Computed values

formula; space group; functional; result
Mg2Sc2Co; #139; PBEsol+SOC; "D(E) averaged from about 0.2 eV below to about 0.2 eV above E_F 0.593 states/eV per atom; largest magnitude of the atomic orbital moment μ_L 0.034 μB"
ordered Zn0.5Cd0.5Te; #115; GGA-PBEsol; average volume per atom 31.0 Å^3/atom